First-principles data

* tellurantimony (diantimony tritelluride), Ru_Sb center: DD-RSH-CAM + a hydrogenic model with r²SCAN's band mass (remark: an unsure finite-size correction; spin-orbit coupling matters here, and is left out; less sure for a partly filled d or f shell; this method missed its lab check) (0/-1) acceptor level above the valence band 0.00 eV, (0/-1) acceptor level below the conduction band 0.28 eV
* the gas-phase dissociative ionization e⁻ + [GaF3]2 → GaF3⁺ + GaF3 + 2 e⁻: PBE0-D3(BJ)//ωB97X-D3(BJ) (remark: not checked against measurements) thermochemical threshold at 0 K 15.33 eV
* reaction BCl2(PH3)(g) + e⁻ → BCl2⁻(g) + PH3(g): PBE0-D3(BJ)//ωB97X-D3(BJ) (remark: not checked against measurements) thermochemical threshold at 0 K -0.14 eV
* HfBr4 on C(100)-(2×1):H with one H per dimer carbon, coverage 0.99 per nm², intact: r²SCAN+rVV10 shortest nonbonded distance from Br of the adsorbed species to H of the substrate surface 3.00 angstrom, largest change in d(Br–Hf) from the free to the adsorbed molecule 0.003 angstrom
* amorphous TiO2 with 4.1 OH per 100 Å² of surface, reaction [C4H9S]* + MoCl5 → Cl* + [C4H9S]MoCl4 at a full inhibitor layer of butanethiol (bound by BuSH + OH* → C4H9S* + H2O; 2.7 per nm²), 1.46 nm² cell, gas at 10 Pa: transition-state theory on optB88-vdW//r²SCAN+rVV10 (remark: not checked against measurements; from a constrained structure, not a true saddle; one patch of a glass that a learned potential made; the adsorbed product is only the whole precursor, with a bridging ligand; the products lie above the transition state; the separated products may be too high; with estimated vibrations) log10 of net reaction events per site per second at 250 °C, disregarding competing reactions 4.1, log10 of net reaction events per site per second at 400 °C, disregarding competing reactions 4.1, log10 of net reaction events per site per second at 550 °C, disregarding competing reactions 4.0
* elemental silicon (Si), (Sb_Si + N_i) complex, charge +1, spin 1/2, about Cs symmetry, nucleus: N with 3 Si at 1.73 to 1.77 Å, part of the defect, 1.73 Å from the atom with the most spin: r²SCAN on HSE06 geometries (remark: sensitive to the k-mesh) C_Q(¹⁴N) -2.47 MHz, spin-up minus spin-down electron count in the atom's Voronoi cell 0.022 electrons
* isolated system of one neutral nitrogen atom and one neutral bromine atom, lowest electronic state found, relative to the separate atoms: scalar-relativistic r²SCAN (remark: not checked against measurements) pair potential V(r) at r = 0.125 Å 11490.7 eV, pair potential V(r) at r = 0.15 Å 8270.6 eV, pair potential V(r) at r = 0.2 Å 4751.0 eV, pair potential V(r) at r = 0.25 Å 3046.1 eV, pair potential V(r) at r = 0.3 Å 2065.1 eV, pair potential V(r) at r = 0.35 Å 1412.8 eV
* oxidative addition reaction RhCl(PF3)2 + N2H4 → Rh(NH2)2Cl(PF3)2 in the gas phase: PBE0-D3(BJ)//ωB97X-D3(BJ) (remark: the same calculation in ωB97M-V missed its lab check on activation energies; spin-contaminated) activation enthalpy ΔH‡ at 298 K for the singlet pathway from isolated reactants 50.8 kJ/mol
* (Sc,Ta)-codoped HfO2 in the non-polar Pbcn phase, with Sc on 6.25% and Ta on 6.25% of cation sites, stress-free, one quasi-random Hf28Sc2Ta2O64 cell: DFT-PBEsol (remark: not checked against measurements) short lattice constant of the pseudocubic cell 4.889 angstrom, intermediate axis length of the pseudocubic unit cell 5.192 angstrom, longest pseudocubic lattice constant 5.712 angstrom
* Gd-doped, O-deficient tetragonal Hf0.5Zr0.5O2 (P42/nmc) with Gd on 6.25% of cation sites and compensating vacancies on 1.56% of O sites, clamped to the polar phase's (111) plane at +1% biaxial strain, in its own lowest orientation, one quasi-random Hf15Zr15Gd2O63 cell: DFT-PBEsol (remark: not checked against measurements; the tetragonal cell is distorted, and is tetragonal only on average) tr(ε_∞)/3 5.26
* uncovered (0001) face of cobalt, surface Co atom (bonded to 9 Co, and to O of the adsorbate; 0.1 Å above the adsorbate-free surface's top heavy atom; one of 3 alike) beside reacted N2O (split into N2 (on Co) and O (on Co)), coverage 1.19 per nm²: RPBE ΔSCF on r²SCAN+rVV10 geometries (remark: other products may be lower; about the mean of a spin-split line) XPS chemical shift of Co 2p3/2 from the substrate component 0.01 eV
* free-standing (011) slab of polar orthorhombic (Pca21) Hf0.5Zr0.5O2 with 8 cation layers, polar axis c, Hf and Zr in alternate planes, with 1 × (NH2⁻ added on the positive face and H⁺ added on the negative face) per 37 Å² cell: r²SCAN on r²SCAN+rVV10 geometries (remark: not checked against measurements) E_surf (mean of both faces, relative to the crystal and free NH3 at 0 K) 1.3 J/m2, excess energy over the bulk monoclinic (P21/c) polymorph and free NH3 molecules at 0 K 439.0 meV per cation, parent bulk phase energy with the monoclinic (P21/c) bulk set to zero 54.6 meV per cation
* a 5-layer stack of MoS2 in AbA BaB AbA BaB AbA stacking, sites lettered from the bottom, anions in capitals: optB86b-vdW (remark: not checked against measurements) avg. ESP at layer 2 atoms minus avg. ESP at layer 1 atoms (bottom-up numbering) 7.6 mV, avg. ESP at layer 3 atoms minus avg. ESP at layer 2 atoms (bottom-up numbering) 0.0 mV, avg. ESP at layer 4 atoms minus avg. ESP at layer 3 atoms (bottom-up numbering) 0.0 mV, avg. ESP at layer 5 atoms minus avg. ESP at layer 4 atoms (bottom-up numbering) -7.6 mV
* copper (Cu) (space group No. 225), B-H interstitial pair, 108-site supercell, 5.08 Å apart, sharing no host neighbours, B beside 6 Cu, H beside 6 Cu: RPBE on rescaled r²SCAN geometries (remark: not checked against measurements; the lone B has another site of nearly the same energy) binding energy (positive for attraction) 0.006 eV
* a-AlN, one Ar atom, at one cell's lowest site, centred 1.45 Å from the nearest atom of the undisturbed glass, closest contact Ar to Al 2.47 Å: rev-vdW-DF2 on r²SCAN+rVV10 geometries (remark: not checked against measurements; a learned potential made the glass; bonds of the glass change; counted from a lower form of the glass) binding energy of the dissolved species in the host (free gas as zero, negative if bound) 2.76 eV
* bare (100) facet of NiO, top Ni atom (originally bonded to 5 O) carrying 2 CH3COO (the surface has 2 H on its O atoms), 1.38 nm² cell: r²SCAN+rVV10 Bader atomic charge of Ni 1.25 e, summed ligand Bader charge -1.41 e, Δz of the Ni atom (positive outward) 1.08 angstrom, shortest Ni–surface bond length 1.96 angstrom, number of remaining Ni–surface bonds 2
* reaction Mo(PhMe)2(g) + 14 HCOOH(g) → Mo(s) + 28 CO(g) + 22 H2(g): rev-vdW-DF2 (remark: this method missed its lab check, putting depositions too far uphill) electronic energy of reaction 34.38 eV, reaction Gibbs energy at 200 °C with all gaseous species at partial pressures of 1 bar 5.23 eV, reaction Gibbs energy at 300 °C with all gaseous species at partial pressures of 1 bar 0.35 eV, reaction Gibbs energy at 400 °C with all gaseous species at partial pressures of 1 bar -4.55 eV
* Pt(111) without adsorbates, one impact of a neutral 6.8 eV Xe atom, incident at 30° from the normal, on a line that passes 1.00 Å from Pt at the top and 1.90 Å from Pt at the top, slab at 0 K, depths below the host's highest atom, negative above it: r²SCAN molecular dynamics (remark: one trajectory, not a mean) instantaneous slab kinetic energy (t = 382.4 fs) 2.33 eV
* reaction AlH(OH)(g) + e⁻ → AlH⁻(g) + OH(g): PBE0-D3(BJ)//ωB97X-D3(BJ) (remark: not checked against measurements) thermochemical threshold at 0 K 3.70 eV
* amorphous Ga-Zn mixed oxide with a molar Ga-to-Zn ratio of 5:1, O atom (bonded to 2 Ga and 1 Zn; 3.90 Å from the defect) at an O vacancy holding one H (charge +1; as H on metal; the missing O was bonded to 3 Ga; nearest metals Ga at 1.8 Å, Ga at 2.2 Å, Ga at 2.4 Å, Ga at 3.3 Å and Ga at 3.5 Å): DFT-r2SCAN (remark: such values missed their lab check; a learned potential made the glass; the sign means little, as η is near 1) ¹⁷O quadrupole coupling constant (C_Q) -5.03 MHz, electric field gradient asymmetry parameter 0.90
* non-crystalline In–Ga–Zn oxide with [In]:[Ga]:[Zn] = 2:2:1, O atom (bonded to 3 In and 1 Ga; 4.00 Å from the defect) at interstitial H (charge -1; as a hydroxyl; nearest metals Ga at 2.4 Å, In at 2.4 Å, Zn at 2.5 Å, Zn at 2.7 Å and In at 3.1 Å): LAK on r²SCAN geometries (remark: such values missed their lab check; a learned potential made the glass; metals trap two of the electrons, and in HSE06 such forms are almost never as stable as charge +1; includes a lasting rearrangement of the glass) ¹⁷O quadrupole coupling constant (C_Q) -2.75 MHz
* atomic oxygen overlayer on the silicon-terminated (021) face of C49-TiSi2 (unit cell with a < c < b), 1.36 nm² cell: rev-vdW-DF2 (remark: not checked against measurements; the surface itself rearranges; lies above a mixture of thinner and denser layers in rev-vdW-DF2; may be far too high, as forms that rebuild the surface were set aside) ΔE_f per adsorbate at 13.3 nm^-2 vs. O2(g), mean -3.65 eV
* alpha-Al2O3 (space group R-3c), F on O's site next to interstitial H, charge 0, C1 symmetry, local vibrational mode: the 3rd highest of 3: DFT-r2SCAN harmonic wavenumber shift Δν for ¹⁸O-for-¹⁶O substitution at a neighboring oxygen atom -3.7 cm-1
* amorphous Ga-Zn mixed oxide with a molar Ga-to-Zn ratio of 1:5, O atom (bonded to 4 Zn; 3.67 Å from the defect) at an O vacancy (charge +2; the missing O was bonded to 1 Ga and 2 Zn; nearest metals Zn at 2.3 Å, Zn at 2.6 Å, Zn at 2.7 Å, Zn at 2.7 Å and Ga at 3.1 Å): DFT-r2SCAN (remark: not checked against measurements; a learned potential made the glass; includes a lasting rearrangement of the glass; without the cell's charged background, about 0.2 eV higher per unit of positive charge; with the core hole its sign may differ) initial-state chemical shift of the O 1s binding energy from its mean in the defect-free film 0.40 eV, O 1s binding energy shift in the initial-state approximation, relative to the same atom without the defect 0.54 eV
* AuAl2 (space group Fm-3m), Al vacancy: r²SCAN + transition-state theory with r²SCAN vibrations (remark: this method missed its lab check on diffusion in compounds) log10 D_d (D_d in cm²/s, diffusivity of the defect itself, T = 300 °C) -10.8
* BiMe3 adsorbed on α-cristobalite SiO2(101) with 4.9 single silanols per nm², coverage 0.61 per nm², intact: rev-vdW-DF2//r²SCAN+rVV10 (remark: the same calculation in r2SCAN+rVV10 missed its lab check) adsorption energy, negative when adsorption is favourable -0.40 eV
* Ca2Pd3Sb4 (space group I4/mmm), r2SCAN structure: DFT-r2SCAN ballistic conductance per unit area across the (001) plane 0.126 ×10¹⁵ S/m², ballistic conductance per unit area across the (100) plane 0.431 ×10¹⁵ S/m², ballistic conductance per unit area across the (110) plane 0.469 ×10¹⁵ S/m², ballistic conductance per unit area across the (101) plane 0.430 ×10¹⁵ S/m², ballistic conductance per unit area across the (111) plane 0.468 ×10¹⁵ S/m²
* MoHCl2⁺ + H + 2e⁻ channel in electron ionization of gaseous MoH2Cl2: B2GP-PLYP-D3(BJ)//ωB97X-D3(BJ) (remark: not checked against measurements) thermochemical threshold at 0 K 11.13 eV
* amorphous InGaZnO4, Zn atom (bonded to 4 O and 1 H; to 5 O without the defect; 2.15 Å from the defect) at an O vacancy holding one H (charge +1; as H on metal; the missing O was bonded to 1 In, 2 Ga and 1 Zn; nearest metals Ga at 1.8 Å, Zn at 2.1 Å, In at 2.3 Å, Ga at 2.3 Å and Ga at 3.4 Å): LAK on r²SCAN geometries (remark: such values missed their lab check; a learned potential made the glass) ⁶⁷Zn C_Q 29.7 MHz
* missing O atom near the interface of amorphous HfO2 with amorphous In3GaZn2O8, 2.0 Å into the amorphous HfO2 from interface 1, at a site bonded to 2 Hf + 1 Zn: DFT-HSE06 (remark: one site in one model; shallow levels aren't counted; a lower structure may be missing) charge state stable throughout the band gap of amorphous In3GaZn2O8 2 e
* Mg-doped anatase TiO2 with 1 Mg on the Ti sublattice and 2 H at interstitial sites per 8 f.u., lowest arrangement found, stress-free, space group P1, the ideal anatase cell's axes a ≤ b, single domain at 0 K and fixed strain: DFT-PBEsol (remark: the same calculation in r2SCAN+rVV10 missed its lab check) b-axis large-signal dielectric constant κ for a ±1 MV/cm field swing 63.1, polarization change ΔP along b under a field of 1 MV/cm applied in the stiffer sense 5.17 μC/cm², energy storage density at 1 MV/cm along b, in the stiffer direction 2.46 J/cm³, field-induced polarization at 1 MV/cm along b in the softer sense 5.83 μC/cm², stored energy density at 1 MV/cm along the b axis for the softer field polarity 2.81 J/cm³
* HN(CH3)2 on clean W(110), coverage 0.88 per nm², intact: RPA@PBEsol//r²SCAN+rVV10 (remark: not checked against measurements) adsorption energy, negative when adsorption is favourable -1.36 eV